crystal  space group  system  theory  result
Th4TiN5  Pmmn  dilute O solute  DFT-r2SCAN  enthalpy of solution of O substituting for N -5.38 eV; N-site substitutional solution enthalpy of O at solute saturation 0.64 eV; ΔV per O-for-N substitution -2.0 Å^3
Ni₆Sc₃Si₂  Im-3m  -  DFT-PBEsol  volumetric mass density 6.14 g/cm3; ΔE vs. competing phases 22 meV/atom; D(EF) 0.49 per eV per atom
zinc orthosilicate phase II  -  -  r2SCAN+rVV10  K0 151 GPa
C₉Cl₆Hf₄KSc₈  C2/m  -  DFT-r2SCAN  volumetric mass density 5.02 g/cm3; ΔE vs. competing phases 14 meV/atom; E_coh 6.23 eV/atom; D(EF) 0.17 per eV per atom
Sr32O31  P2/m  -  DFT-r2SCAN  volumetric mass density 4.95 g/cm3; ΔE vs. competing phases 28 meV/atom; E_coh 5.21 eV/atom; D(EF) 0.05 per eV per atom
α-oxovanadium(IV) sulfate  P4/n  -  r2SCAN+rVV10  maximum magnetic moment on an individual atom 0.72 μB; saturation magnetisation μ_0M_s 0.16 T; energetic preference for ferromagnetism over the lowest-lying alternative ordering 1 meV per magnetic atom
Ba4CrTiS8  Pmc21  -  DFT-HSE06  theoretical minimum direct band gap 1.91 eV; bandgap calculated with spin–orbit coupling (SOC) 1.90 eV
gadolinium zirconate  Pmm2  -  DFT-r2SCAN  E_form -3.8 eV/atom
anatase HfO2  I41/amd  (101) surface  DFT-r2SCAN  E_surf 1.1 J/m²
BCu₁₄Hg₆In₁₃MgS₃₅  P1  -  r2SCANh  volumetric mass density 5.22 g/cm3; ΔE vs. competing phases 28 meV/atom
InLiSSe  Pna2₁  -  HISS  theoretical Eg (HISS) 3.37 eV; theoretical difference between the lowest direct and fundamental band gaps (E_dir − Eg) in HISS 0.00 eV
CsZr22Si16Te4  Cmmm  interstitial He  DFT-r2SCAN  He binding energy (one added atom) -0.03 eV; relaxation volume of one He interstitial 1.3 Å^3; M_tot(host cell + one He atom) − M_tot(host cell) 0.00 μB
CdHgMgTe₄Zn  I-4  -  the study of doping limits (r2SCAN, against HSE06's band edges)  p-type doping limit relative to the valence band maximum -0.05 eV; n-type Fermi-level pinning position below the conduction band edge 0.05 eV
AsBiO₃(011) surface  P2₁2₁2₁  -  DFT-r2SCAN  E_surf 0.3 J/m²
BaC₄Hf₈O₈  P-3m1  -  DFT-r2SCAN  E_form -2.5 eV/atom
Hf3GeSe7  P-3  -  DFT-r2SCAN  net magnetic moment μ 0.0 μB per atom
Al₃Mo₂Si  C2  -  DFT-r2SCAN  shear modulus 90 GPa; Young modulus 229 GPa
Pt₂ReTa₄(30-2) surface  P2₁/m  -  DFT-r2SCAN  E_surf 2.4 J/m²
O₄PbZr  I4₁/a  -  DFT-r2SCAN  net magnetic moment μ 0.0 μB per atom
niobium triselenide  P2₁/m  -  r2SCAN+rVV10  E_form -0.8 eV/atom
Ag2BeSiO4  I-42d  -  DFT-r2SCAN  net magnetic moment μ 0.0 μB per atom
Tb2Ge2O7  Fd-3m  (211) surface  DFT-r2SCAN  E_surf 1.5 J/m²
Ca₆Fe₅Ge₅O₂₄  I4₁/a  -  r2SCAN+U  atomic volume 12 Å³/atom
Ga₃Rh₄Sn  P4/mmm  -  DFT-PBEsol  net magnetic moment μ 0.0 μB per atom